Calculated properties

CuTa(10-10) surface (space group R-3m), slab thickness = 4.0 Å / GGA-PBEsol / average distance from each atom to its closest neighbor: 2.551 Å / slab thickness between the outermost nuclei: 2.760 Å / min. internuclear distance: 2.493 Å
stumpflite (PtSb), (11-20) facet, slab thickness = 10.6 Å / GGA-PBEsol (remark: doubtful: it includes the strain energy of another functional's geometry) / γ_surf: 0.82 J/m2
Li2ClI(11-20) surface (space group R-3m), slab thickness = 10.0 Å / HSE06 / computed lowest direct band-gap energy E_dir: 4.553 eV
Ge2AsP, substitutional Si on the As site (SiAs) (site 3 of 3) in a sheet, 16.7% Si-doped / PBE+D3(BJ) / total spin magnetic moment of the cell: 1 μ_B / maximum atom-resolved spin moment: 0.518 μ_B
ZrTiO4 (space group P2/c), (010) surface, 11.0 Å film / HSE06 / E_vac − E_VBM: 6.79 eV
MnP-type palladium monogermanide (space group Pnma) / GGA-PBEsol / formation energy per atom: -0.51 eV/atom
LiCu3 (space group I4/mmm), (100) surface, 3.6 Å film / GGA-PBE / γ_surf: 1.03 J/m2
WSSe (space group R3m), 2D sheet, layer count 2 / PBE+D3(BJ) / average distance from each atom to its closest neighbor: 2.454 Å / z_max − z_min of the atomic positions: 9.476 Å / mean spacing of neighbouring layers: 6.214 Å
Nb2TaN3(10-10) surface (space group R32), slab thickness = 5.9 Å / GGA-PBEsol / γ_surf: 3.26 J/m2
TaW2 (space group Fmmm), (001) surface, 13.5 Å film / MACE-MPA-0 (machine-learned potential) / γ_surf: 3.38 J/m2
ReNbSi(10-10) surface (space group P-62m), slab thickness = 6.0 Å / AM05 / density of states within about 0.2 eV of the Fermi energy: 1.014 states/eV per atom
MoWTa2P4 (space group Amm2), neutral Ta-site vacancy (VTa) (site 2 of 2), vs. pure elements, 24 atoms/cell / SevenNet-l3i5 (machine-learned potential) / energy of formation: 2.57 eV
hcp Cu (space group P63/mmc), (0001) surface, 22.7 Å film / GGA-PBEsol / γ_surf: 1.63 J/m2 [observed: Cu (Fm-3m): mean surface energy = 1.67 J/m²]
MoWSe2Te2 (space group P-6m2), neutral Se-site vacancy (VSe), supercell size: 24 atoms / r2SCANh / computed largest gap near EF: 0.713 eV / computed energy separation between the highest filled and lowest empty states: 0.713 eV
cristobalite-type boron phosphate, substitutional Si on the P site (SiP), sublattice concentration 1/5 / GGA-PBE / total spin magnetic moment of the cell: 1 μ_B / maximum atom-resolved spin moment: 0.169 μ_B
KRb2F3 (space group C2/c) / r²SCAN / conduction-band effective mass: 0.50 m_0
Al4CuPt3 (space group R3), substitutional Cd on the Cu site (CdCu), sublattice concentration 1/4 / r²SCAN / density of states within about 0.4 eV of the Fermi energy: 0.239 states/eV per atom
Al2InSbAs2(100) surface (space group Imm2), slab thickness = 10.5 Å / HSE06 / conduction band minimum below the vacuum level: 4.09 eV
ZrHfS4(010) surface (space group P21/m), slab thickness = 5.6 Å / GLLB-SC / computed E_gap: 1.71 eV
MgGaInO4 (space group R3m) / r²SCAN / computed lowest direct band-gap energy E_dir: 2.859 eV
Mo2W2Nb(010) surface (space group Fmm2), slab thickness = 9.0 Å / GGA-PBEsol / density of states within about 0.2 eV of the Fermi energy: 0.830 states/eV per atom
Ge2N2O(110) surface (space group Imm2), slab thickness = 5.9 Å / HSE06 / computed E_gap: 2.64 eV
NbTa2HfC4 (space group P2/m), neutral Hf antisite on the Ta site (HfTa) (site 2 of 2), supercell size: 32 atoms / GGA-PBEsol / average outward displacement of the defect's nearest neighbors: 0.027 Å / maximum atomic displacement in the host lattice: 0.030 Å
SnMnSr2O6 (space group P-3m1) / r²SCAN (remark: doubtful: it includes the strain energy of another functional's geometry) / formation energy per atom: -2.39 eV/atom